Computed values

We ran GLLB-SC on ilmenite cadmium metastannate [No. 148] and found that its computed band gap in GLLB-SC is 3.02 eV. When it is measured, the band gap is 3.07 eV (ilmenite).
When β-iron disilicide is calculated with GLLB-SC, the computed band gap in GLLB-SC is 1.15 eV. When it is measured, the band gap is 0.88 eV (thermal gap, extrapolated to 0 K, intrinsic resistivity).